First-principles data

The (11-23) face of Zn4TeSe3 (R3m) was studied in r²SCAN, where its surface energy equals 0.48 J/m2.
Within r²SCAN, the (001) surface of Zn2As2O7 (C2/m) is found to have a surface energy of 0.61 J/m2.
The (21-30) face of YRu3B2 (P6/mmm) was studied in PBEsol, where its surface energy equals 2.57 J/m2.
The (101) surface of Fe8Si (I4/mmm) was studied in r²SCAN, where its surface energy equals 2.50 J/m2.
Within r²SCAN, the (10-12) face of SrNi3Ge2 (P63/mmc) (spin-paired calculation) is found to have a surface energy of 1.33 J/m2.
Within r²SCAN, the (10-13) face of Sr2Ga3Sn (P3m1) is found to have a surface energy of 0.79 J/m2.
The (13-1) face of CuSn2As3 (Cc) was studied in r²SCAN+rVV10, where its surface energy equals 0.76 J/m2.
Within r²SCAN, the (101) surface of Nb8Tc (I4/mmm) is found to have a surface energy of 2.60 J/m2.